Computed values

| formula | space group | system | theory | work function φ [eV] |
|---|---|---|---|---|
| CN$_{2}$Y$_{6}$ | C2/m | (20-1) surface | r2SCAN+rVV10 | 3.74 |
| Al$_{2}$Cu$_{3}$Sc | P-3m1 | (0001) surface | r2SCAN | 4.14 |
| A15 AlMo$_{3}$ | - | (100) surface | r2SCAN | 4.28 |
| GeTa$_{2}$ | I4/mcm | (112) surface | r2SCAN | 4.15 |
| Mo$_{7}$Ti | P4/mmm | (112) surface | r2SCAN | 4.52 |
| Nd2SBr2 | R-3m | (0001) surface | r2SCAN+rVV10 | 4.06 |
| C15 Zn$_{2}$Zr | - | (311) surface | r2SCAN | 3.95 |
| AuPb$_{2}$Sn | I-42m | (001) surface | r2SCAN+rVV10 | 3.95 |
| Ag$_{4}$Ga$_{2}$La | Cmmm | (131) surface | PBEsol | 4.05 |
| BNb$_{2}$Ru$_{6}$ | Fm-3m | (111) surface | r2SCAN+rVV10 | 5.10 |
| Te$_{3}$Zr$_{2}$ | R-3 | (0001) surface | r2SCAN | 3.49 |
| CGaW$_{2}$ | P6$_{3}$/mmc | (10-12) surface | r2SCAN | 4.22 |